First-principles data

[MACE-MPA-0 (machine-learned potential)] TiTaMnIr in F-43m: longitudinal acoustic velocity (polycrystalline average) = 4.933 km s⁻¹, speed of sound (shear waves, polycrystal) = 2.531 km s⁻¹, Debye temperature derived from elastic moduli = 344.6 K
[LDA] MgCdSSe in P3m1, +2% biaxial strain in the (0001) plane: calculated VBM–CBM gap = 1.15 eV
[evGW@r2SCAN] MgInAlO4 in R3m: calculated smallest direct gap = 5.598 eV
[SCAN+rVV10] Co1 F6 Na1 in R-3, No. 148, lattice fixed to that of NaIrF6: electronic DOS in a window of about ±0.2 eV centered on the Fermi energy = 0.921 states/eV per atom, spin polarization around the Fermi energy = -100 %, highest spin moment of any atom = 1.260 μ_B
[LDA (VWN)] Ag3 Bi1 in Pmmn, No. 59: electronic DOS in a window of about ±0.4 eV centered on the Fermi energy = 0.336 states/eV per atom
[PBEsol] ordered AlAs0.5Sb0.5 in P3m1, No. 156: speed of sound (shear waves, polycrystal) = 2.837 km s⁻¹, Debye temperature derived from elastic moduli = 317.8 K
[PBEsol] N1 O3 Sr2 Ta1 in Cmcm, No. 63 (remark: without LO-TO splitting): top zone-centre optical mode = 980 cm^-1
[N12] As3 Sr1 in C2/m, No. 12: atomic volume = 25.0 Å³/atom
[PBEsol+DMFT] Co2 Rh1 Ti3 in P4/mmm, No. 123: calculated VBM–CBM gap = 0.00 eV
[PET-MAD-S 1.6 (machine-learned potential)] Al1 P1 Pb1 in P3m1, No. 156: elastic stiffness constant C44 = 4.87 GPa, Poisson's ratio νH in the Hill approximation = 0.373
[PET-OMat-S (machine-learned potential)] ordered MnAl0.5In1.5 in Fmmm, No. 69: Voigt–Reuss–Hill shear modulus = 45.39 GPa, E_VRH = 112.9 GPa, maximum phonon frequency at Γ (simulation cell) = 296.5 cm^-1, Poisson's ratio νH in the Hill approximation = 0.243, longitudinal acoustic velocity (polycrystalline average) = 4.445 km s⁻¹, speed of sound (shear waves, polycrystal) = 2.588 km s⁻¹
[HSE06] Ir1 Si2 Ti1 in Pmn21, No. 31: calculated VBM–CBM gap = 0.00 eV
[PBEsol] Al1 Bi1 Cd1 S1 in R3m, No. 160: E_f = -0.29 eV per atom
[r2SCAN+SOC] Ir1 Pt10 Rh1 in I4/mmm, No. 139, pressurized to 3 GPa: atomic volume = 14.9 Å³/atom
[r2SCAN] Pd2 Ti1 in I4/mmm, No. 139, ε_[100] = +3%, uniaxial: cell parameter along the c axis = 8.701 angstrom, ρ = 9.514 g/cm³, average nearest-neighbor distance ⟨dNN⟩ = 2.666 angstrom, shortest center-to-vertex distance in the Pd coordination polyhedron = 2.666 angstrom, maximum first-shell bond length around palladium = 3.344 angstrom, average strain perpendicular to the loading direction = -1.642 %; vs lab value: unstrained Pd2 Ti1 (MoSi2 type, I4/mmm): a = 3.24, c = 8.48 Å
[TM] F6 Ge1 Sr1 in Fm-3m, No. 225: electron effective mass = 0.65 m_0
[r2SCAN] ordered Cs1.25Rb0.75Te in Pm, No. 6: atomic volume = 50.9 Å³/atom
[r2SCAN] Ac1 Bi1 Rb2 S4 in P2/m, No. 10: lowest zone-center optical phonon frequency (negative if imaginary) = -46.32 cm^-1, average high-frequency dielectric constant = 5.229, direction-averaged n(0) = 2.287
[PET-OMat-S (machine-learned potential)] Pd1 Pt1 Te10 in P-1, No. 2: Debye temperature derived from elastic moduli = 143.9 K
[evGW0@r2SCAN] Pb2Hg4Se3S3 in P1, +3% biaxial strain in the (001) plane: calculated VBM–CBM gap = 2.16 eV
[r2SCAN+D3(BJ)] Al1 As2 B1 in P-4m2, No. 115, (001) in-plane biaxial strain of +1.5%: strain energy = 4.460 meV atom⁻¹, average of the two in-plane principal stresses (tension taken as positive) = 2.643 GPa
[optB88-vdW] Mg3Ge2CN6 in C2/m (remark: doubtful: it includes the strain energy of another functional's geometry): E_f = -0.38 eV per atom
[PET-OMat-S (machine-learned potential)] InAlS3 in R3c, -3% uniaxial strain along [0001]: atomic volume = 19.6 Å³/atom
[r2SCAN+D3(BJ)-ATM] Al2 Ca1 Ge2 O8 in P-3, No. 147: atomic volume = 13.6 Å³/atom
[r2SCAN] C3 Si2 Ta1 in Imm2, No. 44: E_f = -0.01 eV per atom
[HSE06] Ba3 O9 Sr1 Ta2 in P-3m1, No. 164, (0001) in-plane biaxial strain of -1%: calculated smallest direct gap = 5.076 eV
[PBEsol] Al2 Ga1 In2 P5 in I-4m2, No. 119, +1.5% shear deformation between [110] and [001]: strain energy = 0.817 meV atom⁻¹, shearing stress = 0.784 GPa
[rev-vdW-DF2] hexagonal PdTe, (0001) in-plane biaxial strain of +1% (remark: without LO-TO splitting): top zone-centre optical mode = 171 cm^-1
[PET-OMat-S (machine-learned potential)] Br4 In1 K3 in I4/mmm, No. 139, (001) in-plane biaxial strain of +3.6%: strain energy = 8.873 meV atom⁻¹, average of the two in-plane principal stresses (tension taken as positive) = 0.952 GPa
[r2SCAN] Ti3C2Sn MAX phase in P63/mmc, No. 194: atomic volume = 13.3 Å³/atom
[PBEsol] Sn4SiGe5 in R3m, at 0.5 GPa: atomic volume = 26.9 Å³/atom
[PBEsol] Sb1 Sc1 Se1 in I4/mmm, No. 139, lattice fixed to that of ScAsSe: lowest zone-center optical phonon frequency (negative if imaginary) = -51.81 cm^-1